According to r2SCAN+rVV10, 4H-SiC(0001), with one H on each top Si atom, after adsorbing 12.2 O per nm² (0.98 nm^2 surface supercell) (remark: a rebuilt layer, which a real surface needn't reach; from a provisional projection; on the hexagonally stacked one of this polytype's two terraces) has a mean O–Si pair ICOHP for added O located more than 0.6 Å below the topmost of its 2 bonded Si of -8.95 eV and a mean ICOBI per O–Si bond for added O coordinated to 2 Si and lying more than 0.6 Å below at least one of them of 0.76.
According to r2SCAN+rVV10, Si0.5Ge0.5(100)-(2×1) precovered with 1 ML Cl (one per dimer atom), after adsorptive uptake of 3.3 O/nm² (1.23 nm^2 surface supercell) (remark: a rebuilt layer, which a real surface needn't reach; from a provisional projection; one random arrangement of the alloy) has a mean ICOHP per O-Si bond, added O with 2 Si neighbors of -8.41 eV and a mean O-Si bond order (ICOBI) for added O bonded to 2 Si of 0.76.